DFT results

* ScIrCoAl (I-4m2): HSE12s volume per atom 14 Å³ per atom
* Ga4Sn2TeS (I-4): DFT (PBEsol) (remark: without LO-TO splitting) maximum zone-center phonon frequency (no LO-TO splitting) 243 cm⁻¹
* rhombohedral Ga5P3AsSb (R3m): r2SCAN+rVV10 E_f -0.4 eV/atom
* Na2Rh (Fm-3m): hybrid DFT (HSE06) (remark: doubtful: the run may have ended in a false, metastable or unconverged electronic or spin state) magnetization M 0.4 Bohr magnetons per atom